In on the vanadium site (6-fold site) in Mo<sub>2</sub>STe<sub>7</sub>V<sub>2</sub> (P3m1) (1 out of 6) was studied in rVV10, where its unit cell dimension a equals 3.605 Å, its cell length c equals 27.77 Å, its mean dopant–neighbour distance over the 6 closest atoms equals 2.991 Å and its relative variation of the volume per atom equals 2.205 %.

Within r2SCAN, C<sub>3</sub>Ti<sub>5</sub>V<sub>2</sub> (R-3m) is found to have a unit cell dimension a of 2.985 Å and a cell length c of 49.46 Å.

Within PBEsol, CoIrSr<sub>2</sub> (R3m) is found to have a unit cell dimension a of 4.097 Å, a cell length c of 24.35 Å, a mass density of 6.003 g/cm3, an average nearest-neighbor distance of 2.748 Å and an average nearest-neighbor distance around Co (CN = 3) of 2.365 Å.

Ge<sub>3</sub>La<sub>2</sub>SnZn<sub>4</sub> (P-4m2) was studied in r2SCAN, where its unit cell dimension a equals 4.529 Å and its cell length c equals 10.13 Å.

ordered TiIn<sub>0.5</sub>Ga<sub>0.5</sub> (P4/mmm) was studied in r2SCAN, where its unit cell dimension a equals 2.896 Å and its cell length c equals 8.194 Å.

P on the Se site (site 1 of 3) in ordered Mg<sub>0.2</sub>Hg<sub>0.8</sub>Se (F222) (1 out of 15) was studied in r2SCAN, where its unit cell dimension a equals 6.113 Å, its b-axis length equals 6.142 Å, its cell length c equals 30.47 Å, its mean dopant–neighbour distance over the 4 closest atoms equals 2.463 Å and its relative variation of the volume per atom equals -1.218 %.

Ga substituting for Zn (6-fold site) in TaZn2 (P63/mmc) (4.17% Ga) was studied in r2SCAN, where its unit cell dimension a equals 5.003 Å, its cell length c equals 8.061 Å, its mean dopant–neighbour distance over the 6 closest atoms equals 2.538 Å and its relative variation of the volume per atom equals 0.112 %.

SnGeSi2Se8 (C2) was studied in HSE06, where its unit cell dimension a equals 8.536 Å, its b-axis length equals 9.484 Å and its cell length c equals 8.546 Å.

SSe<sub>7</sub>Sn<sub>3</sub>Ta (Pm) was studied in r2SCAN+D3(BJ), where its unit cell dimension a equals 6.167 Å, its b-axis length equals 3.716 Å, its cell length c equals 13.38 Å, its mass density equals 6.077 g/cm3, its average nearest-neighbor distance equals 2.626 Å and its angle β between the conventional lattice vectors a and c equals 90.43 °.

Within HSE06, Mg<sub>7</sub>N<sub>12</sub>P<sub>4</sub>Re (P1) (mid pair) is found to have a unit cell dimension a of 7.334 Å, a b-axis length of 7.334 Å, a cell length c of 9.827 Å and a d<sub>min</sub>(Re–Re) of 2.217 Å.

Within r2SCAN, Ir on the Ge site in GeS<sub>2</sub> (I-42d) (1 out of 10) is found to have a unit cell dimension a of 5.723 Å, a cell length c of 8.896 Å, a mean dopant–neighbour distance over the 4 closest atoms of 2.232 Å and a relative variation of the volume per atom of 0.195 %.

In experiments on AsIn (F-43m), a = 6.06 Å (cubic). Within r2SCAN, AsIn is found to have a unit cell dimension a of 6.108 Å.